Ag2InSn in P2_1/m by PET-OMat-S (machine-learned potential) (remark: doubtful: it relaxed to a cell whose proportions differ from the given one's by over 8%) -> isotropic shear modulus μ (Hill approximation) 8.35 GPa, Young's modulus E in the Hill approximation 23.85 GPa, Voigt-Reuss-Hill Poisson ratio ν_VRH 0.427, speed of sound (longitudinal, polycrystalline) 2.793 km s⁻¹, transverse elastic wave velocity in the polycrystal 0.995 km s⁻¹, Debye temperature from elastic wave velocities 119.9 K
scheelite-type RbTcO4 by DFT-HSE06 -> calculated energy gap 4.91 eV
Ga3AlAs3Sb in Pm by DFT-PBE -> calculated energy separation between the highest filled and lowest empty states 0.023 eV
GeSiCSn in R3m, -2% biaxial strain in the (0001) plane, indexed on the ordered cell by DFT (LDA) -> D(E) averaged from about 0.4 eV below to about 0.4 eV above EF 0.082 states/eV per atom
PtCuSn2 in Pnnm by DFT (LDA) -> D(E) averaged from about 0.2 eV below to about 0.2 eV above EF 0.365 states/eV per atom
Rb4PtPdC4 in P-3m1, (11-20) surface, 5.3 Å film by MACE-MPA-0 (machine-learned potential) -> specific surface energy 0.18 J m⁻²
TaSTe in P-6m2 by DFT-r2SCAN (remark: doubtful) -> D(E) averaged from about 0.4 eV below to about 0.4 eV above EF 0.792 states/eV per atom
CdGeI4 in Pm, sheet, 3 layers by r²SCAN+rVV10 -> ionization potential (IP) 6.05 eV